Calculated properties

Calculations on a carbon substitutional on nitrogen (site 6 of 8) in ZnN6 (C2, no. 5) (doped with 8.33% carbon) with hybrid DFT (HSE06) (remark: doubtful) yield a lattice constant a of 11.15 Å.

Calculations on the (10-10) surface of Y3Pt2AgIn3 (P-62m) (20.0 Å film) with DFT (r2SCAN) yield a mean distance to the nearest neighbour of 2.867 Å, a distance between the film's outermost nuclei of 18.50 Å and a shortest distance between two atoms of 2.804 Å.

With r²SCAN+rVV10, we obtain for ordered Si0.5Sn0.5 (Pmna, no. 53) a formation energy of 0.1 eV/atom.

Calculations on PtZn3 (I4/mmm) with hybrid DFT (HSE06) yield a density of states within about 0.2 eV of the Fermi level of 0.237 states/eV per atom.

Calculations on a neutral Mg interstitial in Mg2CdHgTe4 (I-4) (32-atom cell, from the pure elements) with hybrid DFT (HSE06) (remark: doubtful: it includes the strain energy of another functional's geometry) yield a formation energy of -0.2 eV.

Calculations on neutral oxygen at an interstitial site in Zr2AgIn (P4/mmm, no. 123) (supercell size: 32 atoms) with hybrid DFT (HSE06) yield a density of states within about 0.4 eV of the Fermi level of 0.612 states/eV per atom.

With r²SCAN+rVV10, we obtain for the CoAu2Zn5(100) surface (I4/mmm, no. 139) (thickness t = 9.8 Å) a density of states within about 0.2 eV of the Fermi level of 0.350 states/eV per atom.

With DFT-PBEsol, we obtain for a neutral oxygen interstitial in ScNiNO (Pmmm, no. 47) (supercell size: 32 atoms) a density of states within about 0.4 eV of the Fermi level of 0.381 states/eV per atom, a spin polarisation near the Fermi level of 0.24 %, a net spin moment of the cell of 0.161 μB and a largest spin moment on one atom of 1.137 μB.

With DFT-PBEsol, we obtain for InGaSe2 (P4/mmm) a volume of 22 Å³/atom.

Calculations on a (100) thin film of IrNi4 (slab thickness ca. 8 Å, Miller indices {310} in the underlying cubic lattice, Cu substitution at the outermost Ni positions) with DFT (r2SCAN) yield a computed band gap of 0.0 eV.

Calculations on the Nb2VWC3(11-20) surface (R3m, no. 160) (thickness t = 6.1 Å) with optB88-vdW yield a work function of 4.0 eV.

Calculations on a lanthanum substitutional on strontium in SrYGa4 (I-4m2, no. 119) (sublattice concentration 1/5) with hybrid DFT (HSE06) yield a density of states within about 0.4 eV of the Fermi level of 0.443 states/eV per atom.

Calculations on a neutral copper-on-nickel antisite in NiAg2Cu4 (I4mm, no. 107) (vs. pure elements, 35 atoms/cell) with PET-OMat-S (machine-learned potential) yield a formation energy of -0.1 eV.

With r²SCAN+D4, we obtain for neutral oxygen at an interstitial site in Au3Ag3Al2 (P-62m, no. 189) (vs. pure elements, 24 atoms/cell) a formation energy of -1.8 eV.

Calculations on a zinc substitutional on gallium (4-fold site) in Ga3S4 (I4_1/amd, no. 141) (sublattice concentration 1/12) with OFR2 yield a density of states within about 0.4 eV of the Fermi level of 0.228 states/eV per atom.

With SevenNet-l3i5+D3(BJ) (machine-learned potential), we obtain for a bismuth substitutional on selenium (site 1 of 3) in ordered Cd0.75Hg0.25Se (Pmn2_1, no. 31) (sublattice concentration 1/16) a substitution energy of 1.8 eV.

Calculations on the (10-10) surface of Cu3Sn (P63/mmc) (4.8 Å film) with DFT-PBEsol yield a computed band gap of 0.0 eV. Experiment gives bulk Cu3Sn (phase not stated) a band gap of 0 eV (a metal, no gap).

Calculations on the MgCN2(010) surface (Pnma, no. 62) (thickness t = 4.9 Å) with hybrid DFT (HSE06) yield a computed band gap of 4.3 eV.

With HISS, we obtain for Mg6CuZn (I4/mmm, no. 139) a computed band gap of 0.0 eV.

Calculations on the ordered GeS0.5Te0.5(11-20) surface (R3m, no. 160) (thickness t = 6.0 Å) with optB86b-vdW (remark: doubtful: it includes the strain energy of another functional's geometry) yield a surface energy of 0.5 J/m2.

With hybrid DFT (HSE06), we obtain for the LaRh2Si2N(100) surface (I4/mmm, no. 139) (thickness t = 8.0 Å) a work function of 3.9 eV.

Calculations on Ni substituting for Zn (site 3 of 3) in MgLa2Zn4Si3 (P-4m2) (6.25% Ni) with DFT (r2SCAN) yield a lattice constant a of 4.240 Å, a lattice constant c of 10.59 Å, a mean distance from the doped site to its 5 nearest neighbours of 2.421 Å and a change in volume per atom of -0.977 %.

Calculations on Fe3GeTe2 (P63/mmc) with rVV10 yield a volume of 20 Å³/atom.

Calculations on the Fe3Pt(0001) surface (R-3m, no. 166) (thickness t = 5.2 Å) with hybrid DFT (HSE06) yield a work function of 4.3 eV.

Calculations on ScMnGe (Pnma, no. 62) with hybrid DFT (HSE06) (remark: not the ground state) yield a formation energy of -0.7 eV/atom.

With DFT (r2SCAN), we obtain for a neutral Ta vacancy (11-fold site) in Ta5AlSi2 (I4/mcm) (32-atom cell, from the pure elements) a formation energy of 4.1 eV.

Calculations on the (010) surface of Ag2Cu2TeO6 (C2/m) (13.2 Å film) with DFT (r2SCAN) (remark: not the ground state) yield a mean distance to the nearest neighbour of 2.016 Å, a distance between the film's outermost nuclei of 11.33 Å and a shortest distance between two atoms of 1.926 Å.

With DFT-PBEsol, we obtain for the SrAgBi(010) surface (Pnma, no. 62) (thickness t = 9.9 Å) a mean distance to the nearest neighbour of 2.977 Å, a distance between the film's outermost nuclei of 7.678 Å and a shortest distance between two atoms of 2.871 Å.

Calculations on a bismuth substitutional on tin (site 2 of 2) in Sr9Sn3O2 (P-3m1, no. 164) (sublattice concentration 1/6) with vdW-DF2 (remark: doubtful: it includes the strain energy of another functional's geometry) yield a substitution energy of -0.1 eV.

With r²SCAN-L, we obtain for Ir2PtCo3 (P4/mmm, no. 123) a density of states within about 0.4 eV of the Fermi level of 1.200 states/eV per atom, a spin polarisation near the Fermi level of -16.29 % and a largest spin moment on one atom of 1.622 μB.

With DFT-PBEsol, we obtain for an aluminum substitutional on platinum in MnCoPtNi (Pmmm, no. 47) (sublattice concentration 1/8) (remark: doubtful: two programs disagree under PBEsol) a net spin moment of the cell of 34.12 μB.

With hybrid DFT (HSE06), we obtain for a (10-10) film of Sc3Pt2Ga3 (about 12 Å thick (on the ordered crystal's own axes), with Pd for the outermost Pt) a work function of 3.4 eV.